Calculated properties

Q: What does binary-encounter-Bethe (BEB) theory on G0W0 levels//ωB97X-D3(BJ) give for gaseous VMe4 (name: tetramethylvanadium) (remark: not checked against measurements)?
A: The σ_ion (total, electron impact, 50 eV) is 17.3 Å², the σ_ion (total, electron impact, 70 eV) is 18.1 Å², the σ_ion (total, electron impact, 100 eV) is 17.6 Å², the σ_ion (total, electron impact, 200 eV) is 13.9 Å², the σ_ion (total, electron impact, 500 eV) is 8.14 Å² and the σ_ion (total, electron impact, 1000 eV) is 4.94 Å².

Task: estimate the binary-encounter-Bethe (BEB) theory on G0W0 levels//ωB97X-D3(BJ) result for gaseous CuCp(OH2) (name: aqua(cyclopentadienyl)copper) (remark: not checked against measurements).
Answer: σ_ion (total, electron impact, 50 eV) 17.9 Å², σ_ion (total, electron impact, 70 eV) 19.3 Å², σ_ion (total, electron impact, 100 eV) 19.3 Å², σ_ion (total, electron impact, 200 eV) 16.4 Å², σ_ion (total, electron impact, 500 eV) 10.4 Å² and σ_ion (total, electron impact, 1000 eV) 6.55 Å²

Task: estimate the binary-encounter-Bethe (BEB) theory on G0W0 levels//ωB97X-D3(BJ) result for gaseous CoCp(PF3) (name: (cyclopentadienyl)(trifluorophosphine)cobalt) (remark: not checked against measurements).
Answer: σ_ion (total, electron impact, 50 eV) 19.1 Å², σ_ion (total, electron impact, 70 eV) 21.1 Å², σ_ion (total, electron impact, 100 eV) 21.5 Å², σ_ion (total, electron impact, 200 eV) 18.5 Å², σ_ion (total, electron impact, 500 eV) 11.8 Å² and σ_ion (total, electron impact, 1000 eV) 7.41 Å²

Q: What does binary-encounter-Bethe (BEB) theory on G0W0 levels//ωB97X-D3(BJ) give for gaseous GeH2(SMe2) (name: (dimethyl sulfide)dihydridogermanium) (remark: not checked against measurements)?
A: The σ_ion (total, electron impact, 50 eV) is 15.3 Å², the σ_ion (total, electron impact, 70 eV) is 15.4 Å², the σ_ion (total, electron impact, 100 eV) is 14.3 Å², the σ_ion (total, electron impact, 200 eV) is 10.7 Å², the σ_ion (total, electron impact, 500 eV) is 5.99 Å² and the σ_ion (total, electron impact, 1000 eV) is 3.56 Å².

Q: What does binary-encounter-Bethe (BEB) theory on G0W0 levels//ωB97X-D3(BJ) give for gaseous Si(NMe2)2(OH) (name: bis(dimethylamido)(hydroxo)silicon) (remark: not checked against measurements)?
A: The σ_ion (total, electron impact, 50 eV) is 21.4 Å², the σ_ion (total, electron impact, 70 eV) is 22.6 Å², the σ_ion (total, electron impact, 100 eV) is 22.0 Å², the σ_ion (total, electron impact, 200 eV) is 17.5 Å², the σ_ion (total, electron impact, 500 eV) is 10.2 Å² and the σ_ion (total, electron impact, 1000 eV) is 6.19 Å².

Q: What does binary-encounter-Bethe (BEB) theory on G0W0 levels//ωB97X-D3(BJ) give for gaseous ZrMe3 (name: trimethylzirconium) (remark: not checked against measurements)?
A: The σ_ion (total, electron impact, 50 eV) is 16.1 Å², the σ_ion (total, electron impact, 70 eV) is 16.5 Å², the σ_ion (total, electron impact, 100 eV) is 15.6 Å², the σ_ion (total, electron impact, 200 eV) is 12.0 Å², the σ_ion (total, electron impact, 500 eV) is 6.86 Å² and the σ_ion (total, electron impact, 1000 eV) is 4.12 Å².

Q: What does binary-encounter-Bethe (BEB) theory on G0W0 levels//ωB97X-D3(BJ) give for gaseous Nb(NMe2) (name: (dimethylamido)niobium) (remark: not checked against measurements)?
A: The σ_ion (total, electron impact, 50 eV) is 16.5 Å², the σ_ion (total, electron impact, 70 eV) is 16.7 Å², the σ_ion (total, electron impact, 100 eV) is 15.8 Å², the σ_ion (total, electron impact, 200 eV) is 12.1 Å², the σ_ion (total, electron impact, 500 eV) is 6.97 Å² and the σ_ion (total, electron impact, 1000 eV) is 4.19 Å².

Task: estimate the binary-encounter-Bethe (BEB) theory on G0W0 levels//ωB97X-D3(BJ) result for gaseous TiCpCl (name: chloro(cyclopentadienyl)titanium) (remark: not checked against measurements).
Answer: σ_ion (total, electron impact, 50 eV) 18.5 Å², σ_ion (total, electron impact, 70 eV) 19.4 Å², σ_ion (total, electron impact, 100 eV) 18.7 Å², σ_ion (total, electron impact, 200 eV) 14.8 Å², σ_ion (total, electron impact, 500 eV) 8.65 Å² and σ_ion (total, electron impact, 1000 eV) 5.24 Å²